First-principles data

Calculations on a (110) slab of MgAg₂Te₂ in P4₂/nmc with r2SCAN+rVV10 (remark: perhaps lowered by a distortion) yield a specific surface energy of 0.4 J/m^2.
Calculations on the (114) surface of CuSi2BAs4 in I-4 with DFT-r2SCAN (remark: may be polar) yield a specific surface energy of 0.9 J/m^2.
With r2SCAN+rVV10, we obtain for a (100) slab of GaCs₂Sb₂ in Pnma a specific surface energy of 0.3 J/m^2.
With r2SCAN+U, we obtain for a (311) slab of Ni₆SiO₈ in Fm3̄m (remark: may be polar) a specific surface energy of 1.9 J/m^2.
With r2SCAN+rVV10, we obtain for a (001) slab of ordered Cs₂.₅Rb₀.₅InBiAs in C2/m (remark: may be polar) a specific surface energy of 0.3 J/m^2.
With r2SCAN+rVV10, we obtain for a (001) slab of TaCs₃Sb₈ in C2 a specific surface energy of 0.2 J/m^2.
Calculations on a (001) slab of Pd₂LaBaO₄ in P4/mmm with DFT-r2SCAN yield a specific surface energy of 0.8 J/m^2.
Calculations on a (010) slab of Pt₂LaCa₇ in C2 with DFT-r2SCAN yield a specific surface energy of 0.5 J/m^2.
With r2SCAN+rVV10, we obtain for a (201̄) slab of thortveitite (Sc₂Si₂O₇) in C2/m a specific surface energy of 1.4 J/m^2.
With r2SCAN+rVV10, we obtain for a (101̄1) slab of Bi₄Rh₃NiHf₃Lu in R3m (spin polarization neglected) (remark: may be polar) a specific surface energy of 1.7 J/m^2.
With r2SCAN+rVV10, we obtain for a (100) slab of Cs₂NO₃Cl in Pnma a specific surface energy of 0.2 J/m^2.
Calculations on the (210) surface of Ta6PtAl in Pm-3 with DFT-r2SCAN yield a specific surface energy of 2.7 J/m^2.
Calculations on a (213) slab of ScCu₃S₄ in I4̄2m with DFT-r2SCAN yield a specific surface energy of 0.4 J/m^2.
With DFT-r2SCAN, we obtain for the (210) surface of CsRbZnPb in Pnma a specific surface energy of 0.2 J/m^2.
With DFT-r2SCAN, we obtain for a (101) slab of Al₄ZnNi in P4/mcc (spin polarization neglected) a specific surface energy of 1.2 J/m^2.
Calculations on a (114) slab of IrNb₆Si in P4̄m2 with DFT-r2SCAN yield a specific surface energy of 2.5 J/m^2.